First-principles data

* Mg3Sn5O8 (Pm), neutral Sn vacancy (site 4 of 5), 32-atom cell, from the pure elements: r2SCAN+D3(BJ) defect formation enthalpy ΔHf 2.16 eV
* CoPdAu₂In (P3m1, trigonal), neutral point defect Co_{Au} (8-fold site), 30-atom cell, from the pure elements: OFR2 (remark: doubtful: it includes the strain energy of another functional's geometry) defect formation enthalpy ΔHf 1.28 eV
* Nb₆WIr (Amm2, orthorhombic), neutral point defect W_{Ir}, 32-atom cell, from the pure elements: PET-MAD-S 1.6 (machine-learned potential) defect formation enthalpy ΔHf 1.28 eV
* NbPdCu4 (F-43m), neutral Cu vacancy, 24-atom cell, from the pure elements: rev-vdW-DF2 (remark: doubtful: it includes the strain energy of another functional's geometry) defect formation enthalpy ΔHf 0.56 eV
* SnSi₄C (Cm, monoclinic), neutral point defect Va_{Sn} (next to 4 Si), 36-atom cell, from the pure elements: TM (remark: doubtful: it includes the strain energy of another functional's geometry) defect formation enthalpy ΔHf 1.04 eV
* In₃N₂P (Cc, monoclinic), neutral point defect N_{P}, 36-atom cell, from the pure elements: MACE-MPA-0 (machine-learned potential) defect formation enthalpy ΔHf 0.56 eV
* NbSe₂I₂, neutral point defect Va_{Nb} in a sheet, 30-atom cell, from the pure elements: PBEsol defect formation enthalpy ΔHf 4.27 eV
* Zn4P6N12Se (I-43m), neutral N vacancy, 46-atom cell, from the pure elements: HSE06 defect formation enthalpy ΔHf 4.00 eV
* NbWRu2O8 (Pmmm), neutral Ru vacancy (site 1 of 2), 36-atom cell, from the pure elements: LDA (remark: doubtful: it includes the strain energy of another functional's geometry) defect formation enthalpy ΔHf 0.49 eV
* K₂CaSnO₄ (P2/m, monoclinic), neutral point defect Ca_{Sn}, 32-atom cell, from the pure elements: LDA (remark: doubtful: it includes the strain energy of another functional's geometry) defect formation enthalpy ΔHf 1.11 eV
* HfTi₂O₆ (Cm, monoclinic), neutral point defect Va_{Ti} (site 1 of 2), 36-atom cell, from the pure elements: r2SCAN defect formation enthalpy ΔHf 15.73 eV
* Ga₃Al₅PAs₇ (Pm, monoclinic), neutral point defect Va_{Al} (site 2 of 5), 32-atom cell, from the pure elements: r2SCAN defect formation enthalpy ΔHf 4.88 eV